{"formula": "ZnMnIn2F6", "sg": "Fm-3m", "case": "(110)-plane biaxial strain: +2%, cell clamped out of plane", "xc": "DFT (PBEsol)", "remark": "without LO-TO splitting", "highest phonon wavenumber at q = 0 (without LO–TO splitting) [cm^-1]": 425}
{"formula": "NiSn2Pb2", "sg": "Immm", "xc": "PBEsol+DMFT", "maximum PM-phase persistent d-shell moment [μB]": 0.046, "largest unscreened (instantaneous) d-shell local moment [μB]": 0.953, "ratio of the quasiparticle effective mass to the band mass": 1.092}
{"formula": "InZnAsSe", "sg": "R3m", "xc": "PET-OMAD-S (machine-learned potential)", "Hill shear modulus [GPa]": 26.03, "VRH Young's modulus [GPa]": 67.64, "stiffness matrix element C11 [GPa]": 97.11, "stiffness matrix element C12 [GPa]": 38.83, "stiffness matrix element C13 [GPa]": 31.89, "stiffness matrix element C33 [GPa]": 106.7}
{"formula": "Rb5HBr3F", "sg": "Cm", "xc": "r2SCAN meta-GGA", "directional harmonic mean hole mass ⟨1/mh*⟩⁻¹ [m₀]": 7.647}
{"formula": "InLaO3", "sg": "P63/mmc", "case": "(0001)-plane biaxial strain: +2.4%, cell clamped out of plane", "xc": "DFT (PBEsol)", "E(ε) − E(0) [meV per atom]": 15.67, "average in-plane stress (σxx + σyy)/2 (tensile > 0) [GPa]": 6.687}
{"formula": "LuNbO4", "sg": "P4/nbm", "xc": "mBEEF", "remark": "doubtful", "directional harmonic mean hole mass ⟨1/mh*⟩⁻¹ [m₀]": 1.972}
{"formula": "Al2RhNi", "sg": "P3m1", "case": "in the NiCuAl2 lattice", "xc": "r2SCAN meta-GGA", "density of states N(E) averaged over approximately EF ± 0.2 eV [states/eV per atom]": 0.570, "mean magnitude of the group velocity on the Fermi surface [10⁵ m/s]": 4.218, "unscreened plasma energy averaged over polarisation directions [eV]": 5.259, "in-plane Drude plasma frequency [eV]": 5.865, "c-axis Drude plasma frequency [eV]": 3.766, "mean ρ0 × λ over crystal directions [10⁻¹⁶ Ω m²]": 9.374}
{"formula": "ordered ScTe0.5Se1.5", "sg": "P-4m2", "xc": "DFT (PBEsol)", "density of states N(E) averaged over approximately EF ± 0.2 eV [states/eV per atom]": 0.229}
{"formula": "ordered Sc0.25Ga0.25Al0.5N", "sg": "P3m1", "case": "+1% [0001] uniaxial strain", "xc": "HSE06 hybrid DFT", "theoretical bandgap [eV]": 4.04}
{"formula": "RbK2PS4", "sg": "I-42m", "xc": "HSE06 hybrid DFT", "remark": "doubtful: it includes the strain energy of another functional's geometry", "formation energy [eV/atom]": -1.04}
{"formula": "ordered Hf0.5Ti0.5SnS2Se2", "sg": "P1", "xc": "r2SCAN+D3(BJ)", "average distance d_avg from Hf to the 6 nearest atoms [Å]": 2.613}
{"formula": "Zr2TaSiC4", "sg": "P3m1", "case": "+3% biaxial strain in the (11-20) plane, other dimensions held", "xc": "SCAN", "density of states N(E) averaged over approximately EF ± 0.2 eV [states/eV per atom]": 0.411}
{"formula": "TiSi2C3", "sg": "I-4m2", "case": "+0.75% uniaxial strain along [001]", "xc": "PBEsol on HSE06 bands with spin–orbit coupling", "remark": "doubtful", "orientation-averaged mobility of holes at 300 K [cm² V⁻¹ s⁻¹]": 283.6, "300 K mobility of holes in the loading direction [cm² V⁻¹ s⁻¹]": 361.4, "mean transverse hole mobility μh (⊥ loading axis, T = 300 K) [cm² V⁻¹ s⁻¹]": 244.7}
{"formula": "In2LaRbCl6", "sg": "R3", "case": "biaxial ε∥ = +0.8%, (10-10) plane", "xc": "HSE06 hybrid DFT", "theoretical min. direct gap [eV]": 4.581}
{"formula": "MgRuNiAl", "sg": "F-43m", "xc": "PET-OMat-S (machine-learned potential)", "incompressibility [GPa]": 145}
{"formula": "Cd5PbSe6", "sg": "R3", "xc": "r2SCAN meta-GGA", "directional harmonic mean hole mass ⟨1/mh*⟩⁻¹ [m₀]": 1.049}